First-principles data

According to AMSET without the carriers' screening of phonons (r2SCAN's bands fitted to HSE06's, with spin-orbit coupling), AgCd2AlS4 (space group Pmn21) (temperature: 600, bands: hse06, carriers: holes, doping: 19) has a Seebeck coefficient calculated with AMSET at 600 K and a hole concentration of 10¹⁹ cm⁻³ of 479 μV K⁻¹, a p-type PF_max (AMSET, 600 K) of 3.1 μW/(cm K²), a p-type PF_max (AMSET, best axis, 600 K) of 4.9 μW/(cm K²), a best-to-worst-axis S²σ ratio at 600 K from AMSET, at the hole concentration that maximises the best-axis S²σ of 2.4 and a dimensionless figure of merit at 600 K, optimized over hole concentration, for an assumed phonon thermal conductivity of 0.17.
At the AMSET without the carriers' screening of phonons (r2SCAN's bands fitted to HSE06's, without spin-orbit coupling) level, ordered ZnTe₀.₂₅S₀.₇₅ (space group No. 31) (temperature: 600, bands: hse06, carriers: holes, doping: 19) shows a Seebeck coefficient calculated with AMSET at 600 K and a hole concentration of 10¹⁹ cm⁻³ of 412 μV K⁻¹, a p-type PF_max (AMSET, 600 K) of 8.6 μW/(cm K²), a p-type PF_max (AMSET, best axis, 600 K) of 11.1 μW/(cm K²), a best-to-worst-axis S²σ ratio at 600 K from AMSET, at the hole concentration that maximises the best-axis S²σ of 1.6 and a dimensionless figure of merit at 600 K, optimized over hole concentration, for an assumed phonon thermal conductivity of 0.34.
According to AMSET without the carriers' screening of phonons (r2SCAN's bands fitted to HSE06's, with spin-orbit coupling), CdAg₂SiTe₄ (space group No. 82) (temperature: 600, bands: hse06, carriers: holes, doping: 19) has a Seebeck coefficient calculated with AMSET at 600 K and a hole concentration of 10¹⁹ cm⁻³ of 389 μV K⁻¹, a p-type PF_max (AMSET, 600 K) of 16.8 μW/(cm K²), a p-type PF_max (AMSET, best axis, 600 K) of 16.8 μW/(cm K²), a best-to-worst-axis S²σ ratio at 600 K from AMSET, at the hole concentration that maximises the best-axis S²σ of 1.0 and a dimensionless figure of merit at 600 K, optimized over hole concentration, for an assumed phonon thermal conductivity of 0.67.
According to AMSET without the carriers' screening of phonons (r2SCAN's bands fitted to HSE06's, without spin-orbit coupling), chalcopyrite AgGaSe2 (space group I-42d) (temperature: 600, bands: hse06, carriers: holes, doping: 19) has a Seebeck coefficient calculated with AMSET at 600 K and a hole concentration of 10¹⁹ cm⁻³ of 426 μV K⁻¹, a p-type PF_max (AMSET, 600 K) of 12.3 μW/(cm K²), a p-type PF_max (AMSET, best axis, 600 K) of 13.0 μW/(cm K²), a best-to-worst-axis S²σ ratio at 600 K from AMSET, at the hole concentration that maximises the best-axis S²σ of 1.2 and a dimensionless figure of merit at 600 K, optimized over hole concentration, for an assumed phonon thermal conductivity of 0.47.
At the AMSET without the carriers' screening of phonons (r2SCAN's bands fitted to HSE06's, with spin-orbit coupling) level, SnZrSe₄ (space group No. 44) (temperature: 600, bands: hse06, carriers: holes, doping: 19) shows a Seebeck coefficient calculated with AMSET at 600 K and a hole concentration of 10¹⁹ cm⁻³ of 396 μV K⁻¹, a p-type PF_max (AMSET, 600 K) of 9.1 μW/(cm K²), a p-type PF_max (AMSET, best axis, 600 K) of 15.7 μW/(cm K²), a best-to-worst-axis S²σ ratio at 600 K from AMSET, at the hole concentration that maximises the best-axis S²σ of 4.0 and a dimensionless figure of merit at 600 K, optimized over hole concentration, for an assumed phonon thermal conductivity of 0.37.
At the AMSET without the carriers' screening of phonons (r2SCAN's bands fitted to HSE06's, with spin-orbit coupling) level, Al₂BeS₄ (space group No. 82) (temperature: 600, bands: hse06, carriers: holes, doping: 19) shows a Seebeck coefficient calculated with AMSET at 600 K and a hole concentration of 10¹⁹ cm⁻³ of 560 μV K⁻¹, a p-type PF_max (AMSET, 600 K) of 12.0 μW/(cm K²), a p-type PF_max (AMSET, best axis, 600 K) of 14.1 μW/(cm K²), a best-to-worst-axis S²σ ratio at 600 K from AMSET, at the hole concentration that maximises the best-axis S²σ of 1.8 and a dimensionless figure of merit at 600 K, optimized over hole concentration, for an assumed phonon thermal conductivity of 0.56.
At the AMSET without the carriers' screening of phonons (r2SCAN's bands fitted to HSE06's, without spin-orbit coupling) level, ZnMgSi₂As₄ (space group No. 82) (temperature: 600, bands: hse06, carriers: holes, doping: 19) shows a Seebeck coefficient calculated with AMSET at 600 K and a hole concentration of 10¹⁹ cm⁻³ of 386 μV K⁻¹, a p-type PF_max (AMSET, 600 K) of 31.8 μW/(cm K²), a p-type PF_max (AMSET, best axis, 600 K) of 33.0 μW/(cm K²), a best-to-worst-axis S²σ ratio at 600 K from AMSET, at the hole concentration that maximises the best-axis S²σ of 1.1 and a dimensionless figure of merit at 600 K, optimized over hole concentration, for an assumed phonon thermal conductivity of 0.90.
According to AMSET without the carriers' screening of phonons (r2SCAN's bands fitted to HSE06's, with spin-orbit coupling), Zn2SiS4 (space group I-4) (temperature: 600, bands: hse06, carriers: holes, doping: 19) has a Seebeck coefficient calculated with AMSET at 600 K and a hole concentration of 10¹⁹ cm⁻³ of 489 μV K⁻¹, a p-type PF_max (AMSET, 600 K) of 9.5 μW/(cm K²), a p-type PF_max (AMSET, best axis, 600 K) of 11.3 μW/(cm K²), a best-to-worst-axis S²σ ratio at 600 K from AMSET, at the hole concentration that maximises the best-axis S²σ of 1.5 and a dimensionless figure of merit at 600 K, optimized over hole concentration, for an assumed phonon thermal conductivity of 0.38.
At the AMSET, without screening, in r2SCAN with spin-orbit coupling level, Pb₂Te₃ (space group No. 15) (temperature: 600, carriers: holes, doping: 19) shows a Seebeck coefficient calculated with AMSET at 600 K and a hole concentration of 10¹⁹ cm⁻³ of 272 μV K⁻¹.
According to AMSET without the carriers' screening of phonons (r2SCAN's bands fitted to HSE06's, with spin-orbit coupling), chalcopyrite ZnSiSb₂ has a Seebeck coefficient calculated with AMSET at 600 K and a hole concentration of 10¹⁹ cm⁻³ of 313 μV K⁻¹ and a polar optical phonon scattering rate of holes in the pure crystal at 600 K of 8.2 per ps.
According to AMSET without the carriers' screening of phonons (r2SCAN's bands fitted to HSE06's, with spin-orbit coupling), ZnBe2Te3 (space group Imm2) (temperature: 600, bands: hse06, carriers: holes, doping: 19) has a Seebeck coefficient calculated with AMSET at 600 K and a hole concentration of 10¹⁹ cm⁻³ of 344 μV K⁻¹, a p-type PF_max (AMSET, 600 K) of 16.5 μW/(cm K²), a p-type PF_max (AMSET, best axis, 600 K) of 18.6 μW/(cm K²), a best-to-worst-axis S²σ ratio at 600 K from AMSET, at the hole concentration that maximises the best-axis S²σ of 1.2 and a dimensionless figure of merit at 600 K, optimized over hole concentration, for an assumed phonon thermal conductivity of 0.61.
At the AMSET without the carriers' screening of phonons (r2SCAN's bands fitted to HSE06's, with spin-orbit coupling) level, aluminium monoselenide (AlSe) (space group No. 194) (temperature: 600, bands: hse06, carriers: holes, doping: 19) shows a Seebeck coefficient calculated with AMSET at 600 K and a hole concentration of 10¹⁹ cm⁻³ of 396 μV K⁻¹, a p-type PF_max (AMSET, 600 K) of 7.6 μW/(cm K²), a p-type PF_max (AMSET, best axis, 600 K) of 16.0 μW/(cm K²), a best-to-worst-axis S²σ ratio at 600 K from AMSET, at the hole concentration that maximises the best-axis S²σ of 4.9 and a dimensionless figure of merit at 600 K, optimized over hole concentration, for an assumed phonon thermal conductivity of 0.39.
At the AMSET without the carriers' screening of phonons (r2SCAN's bands fitted to HSE06's, with spin-orbit coupling) level, GaInAu₂O₄ (space group No. 164) shows a Seebeck coefficient calculated with AMSET at 600 K and a hole concentration of 10¹⁹ cm⁻³ of 488 μV K⁻¹, a polar optical phonon scattering rate of holes in the pure crystal at 600 K of 139.0 per ps and a POP share of the total hole scattering rate at 600 K (pure crystal) of 85 %.
According to AMSET without the carriers' screening of phonons (r2SCAN's bands fitted to HSE06's, without spin-orbit coupling), hexagonal antiperovskite BiBa₃N (temperature: 600, bands: hse06, carriers: holes, doping: 19) has a Seebeck coefficient calculated with AMSET at 600 K and a hole concentration of 10¹⁹ cm⁻³ of 322 μV K⁻¹, a p-type PF_max (AMSET, 600 K) of 6.2 μW/(cm K²), a p-type PF_max (AMSET, best axis, 600 K) of 7.1 μW/(cm K²), a best-to-worst-axis S²σ ratio at 600 K from AMSET, at the hole concentration that maximises the best-axis S²σ of 1.8 and a dimensionless figure of merit at 600 K, optimized over hole concentration, for an assumed phonon thermal conductivity of 0.26.
At the AMSET without the carriers' screening of phonons (r2SCAN's bands fitted to HSE06's, with spin-orbit coupling) level, NaSbI₄ (space group No. 13) (temperature: 600, bands: hse06, carriers: holes, doping: 19) shows a Seebeck coefficient calculated with AMSET at 600 K and a hole concentration of 10¹⁹ cm⁻³ of 487 μV K⁻¹, a p-type PF_max (AMSET, 600 K) of 1.8 μW/(cm K²), a p-type PF_max (AMSET, best axis, 600 K) of 2.8 μW/(cm K²), a best-to-worst-axis S²σ ratio at 600 K from AMSET, at the hole concentration that maximises the best-axis S²σ of 2.4 and a dimensionless figure of merit at 600 K, optimized over hole concentration, for an assumed phonon thermal conductivity of 0.10.
According to AMSET without the carriers' screening of phonons (r2SCAN's bands fitted to HSE06's, with spin-orbit coupling), ZnIn2GeN4 (space group Pc) (temperature: 600, bands: hse06, carriers: holes, doping: 19) has a Seebeck coefficient calculated with AMSET at 600 K and a hole concentration of 10¹⁹ cm⁻³ of 429 μV K⁻¹, a p-type PF_max (AMSET, 600 K) of 12.6 μW/(cm K²), a p-type PF_max (AMSET, best axis, 600 K) of 13.5 μW/(cm K²), a best-to-worst-axis S²σ ratio at 600 K from AMSET, at the hole concentration that maximises the best-axis S²σ of 1.2 and a dimensionless figure of merit at 600 K, optimized over hole concentration, for an assumed phonon thermal conductivity of 0.44.
At the AMSET without the carriers' screening of phonons (r2SCAN's bands fitted to HSE06's, with spin-orbit coupling) level, In₂CaP₂ (space group No. 194) (temperature: 600, bands: hse06, carriers: holes, doping: 19) shows a Seebeck coefficient calculated with AMSET at 600 K and a hole concentration of 10¹⁹ cm⁻³ of 257 μV K⁻¹, a p-type PF_max (AMSET, 600 K) of 9.5 μW/(cm K²), a p-type PF_max (AMSET, best axis, 600 K) of 19.8 μW/(cm K²), a best-to-worst-axis S²σ ratio at 600 K from AMSET, at the hole concentration that maximises the best-axis S²σ of 4.5 and a dimensionless figure of merit at 600 K, optimized over hole concentration, for an assumed phonon thermal conductivity of 0.42.
According to AMSET without the carriers' screening of phonons (r2SCAN's bands fitted to HSE06's, with spin-orbit coupling), Th₃PN₃ (space group No. 160) (temperature: 600, bands: hse06, carriers: holes, doping: 19) has a Seebeck coefficient calculated with AMSET at 600 K and a hole concentration of 10¹⁹ cm⁻³ of 361 μV K⁻¹, a p-type PF_max (AMSET, 600 K) of 8.0 μW/(cm K²), a p-type PF_max (AMSET, best axis, 600 K) of 11.6 μW/(cm K²), a best-to-worst-axis S²σ ratio at 600 K from AMSET, at the hole concentration that maximises the best-axis S²σ of 14.9 and a dimensionless figure of merit at 600 K, optimized over hole concentration, for an assumed phonon thermal conductivity of 0.25.
At the AMSET without the carriers' screening of phonons (r2SCAN's bands fitted to HSE06's, with spin-orbit coupling) level, chalcopyrite silver aluminum disulfide (space group No. 122) (temperature: 600, bands: hse06, carriers: holes, doping: 19) shows a Seebeck coefficient calculated with AMSET at 600 K and a hole concentration of 10¹⁹ cm⁻³ of 604 μV K⁻¹, a p-type PF_max (AMSET, 600 K) of 9.5 μW/(cm K²), a p-type PF_max (AMSET, best axis, 600 K) of 11.9 μW/(cm K²), a best-to-worst-axis S²σ ratio at 600 K from AMSET, at the hole concentration that maximises the best-axis S²σ of 2.5 and a dimensionless figure of merit at 600 K, optimized over hole concentration, for an assumed phonon thermal conductivity of 0.50.
At the AMSET without the carriers' screening of phonons (r2SCAN's bands fitted to HSE06's, without spin-orbit coupling) level, Mg₃SeS₂ (space group No. 164) (temperature: 600, bands: hse06, carriers: holes, doping: 19) shows a Seebeck coefficient calculated with AMSET at 600 K and a hole concentration of 10¹⁹ cm⁻³ of 458 μV K⁻¹, a p-type PF_max (AMSET, 600 K) of 5.2 μW/(cm K²), a p-type PF_max (AMSET, best axis, 600 K) of 7.7 μW/(cm K²), a best-to-worst-axis S²σ ratio at 600 K from AMSET, at the hole concentration that maximises the best-axis S²σ of 50.7 and a dimensionless figure of merit at 600 K, optimized over hole concentration, for an assumed phonon thermal conductivity of 0.25.
At the AMSET without the carriers' screening of phonons (r2SCAN's bands fitted to HSE06's, with spin-orbit coupling) level, GaMg₂AgS₄ (space group No. 31) (temperature: 600, bands: hse06, carriers: holes, doping: 19) shows a Seebeck coefficient calculated with AMSET at 600 K and a hole concentration of 10¹⁹ cm⁻³ of 589 μV K⁻¹, a p-type PF_max (AMSET, 600 K) of 3.1 μW/(cm K²), a p-type PF_max (AMSET, best axis, 600 K) of 4.0 μW/(cm K²), a best-to-worst-axis S²σ ratio at 600 K from AMSET, at the hole concentration that maximises the best-axis S²σ of 2.4 and a dimensionless figure of merit at 600 K, optimized over hole concentration, for an assumed phonon thermal conductivity of 0.17.
At the AMSET without the carriers' screening of phonons (r2SCAN's bands fitted to HSE06's, with spin-orbit coupling) level, tetradymite-type Bi2Te2Se (space group R-3m) shows a Seebeck coefficient calculated with AMSET at 600 K and a hole concentration of 10¹⁹ cm⁻³ of 170 μV K⁻¹, a polar optical phonon scattering rate of holes in the pure crystal at 600 K of 139.4 per ps, a POP share of the total hole scattering rate at 600 K (pure crystal) of 83 % and an AMSET-predicted p-type electrical conductivity at a carrier density of 10¹⁹ cm⁻³ and T = 600 K of 61 S/cm.
According to AMSET without the carriers' screening of phonons (r2SCAN's bands fitted to HSE06's, with spin-orbit coupling), ordered Mg₀.₅Hg₀.₅Te (space group No. 122) (temperature: 600, bands: hse06, carriers: holes, doping: 19) has a Seebeck coefficient calculated with AMSET at 600 K and a hole concentration of 10¹⁹ cm⁻³ of 400 μV K⁻¹, a p-type PF_max (AMSET, 600 K) of 8.3 μW/(cm K²), a p-type PF_max (AMSET, best axis, 600 K) of 9.0 μW/(cm K²), a best-to-worst-axis S²σ ratio at 600 K from AMSET, at the hole concentration that maximises the best-axis S²σ of 1.2 and a dimensionless figure of merit at 600 K, optimized over hole concentration, for an assumed phonon thermal conductivity of 0.37.
According to AMSET without the carriers' screening of phonons (r2SCAN's bands fitted to HSE06's, with spin-orbit coupling), AlCdSbSe (space group No. 24) (temperature: 600, bands: hse06, carriers: holes, doping: 19) has a Seebeck coefficient calculated with AMSET at 600 K and a hole concentration of 10¹⁹ cm⁻³ of 383 μV K⁻¹, a p-type PF_max (AMSET, 600 K) of 21.0 μW/(cm K²), a p-type PF_max (AMSET, best axis, 600 K) of 31.8 μW/(cm K²), a best-to-worst-axis S²σ ratio at 600 K from AMSET, at the hole concentration that maximises the best-axis S²σ of 19.1 and a dimensionless figure of merit at 600 K, optimized over hole concentration, for an assumed phonon thermal conductivity of 0.58.